Computed values

[DFT (r2SCAN)] tetragonal potassium silicide (KSi) in #142, for T = 300 K: a-axis lattice thermal conductivity = 0.69 W/m-K, κL along b = 0.69 W/m-K, κL,c = 0.59 W/m-K
[r²SCAN+U] orthorhombic ErMn2O5 in #55, for T = 300 K: lattice thermal conductivity (kL) = 8.9 W/m-K, isotopically pure lattice thermal conductivity = 9.0 W/m-K, lattice thermal conductivity at a grain size of 100 nm = 5.0 W/m-K, thermal diffusivity α (lattice only) = 3.2 mm²/s, volumetric heat capacity at constant volume = 2.84 MJ/(m³ K), heat-capacity-weighted anharmonic phonon linewidth as a percentage of frequency = 1.2
[r²SCAN+rVV10] tetragonal ordered Sr0.5Ca0.5Te in #123, for T = 600 K: a-axis lattice thermal conductivity = 3.5 W/m-K, κL along b = 3.5 W/m-K, κL,c = 3.4 W/m-K
[DFT (r2SCAN)] full-Heusler Fe2NbAl in #225, for T = 300 K: lattice thermal conductivity (kL) = 51 W/m-K, isotopically pure lattice thermal conductivity = 56 W/m-K, lattice thermal conductivity at a grain size of 100 nm = 28 W/m-K, thermal diffusivity α (lattice only) = 18 mm²/s, volumetric heat capacity at constant volume = 2.85 MJ/(m³ K), heat-capacity-weighted anharmonic phonon linewidth as a percentage of frequency = 0.19